We ran PBE0@PBE on SnGeO4 (Pnc2, #30) ((001)-plane biaxial strain: -3%) and found that its computed energy band gap is 4.3 eV.
When Ga (I-43d, #220) (uniaxial strain ∥ [110]: -3%) is calculated with GGA-PBE (remark: doubtful), the E_strain is 0.618 meV per atom.
We ran PBE+U on Cs2Cr2V2O9 (P1, #1) and found that its maximum spin magnetic moment on a single atom is 2.980 μ_B.
We ran WC on 21R-SiC (biaxially strained by +1.6% in the (10-10) plane, cell otherwise fixed) and found that its harmonic mean of the directional hole effective masses is 0.657 m₀. Experimentally, unstrained SiC (6H, P63mc) has a hole mass of 1 m_e.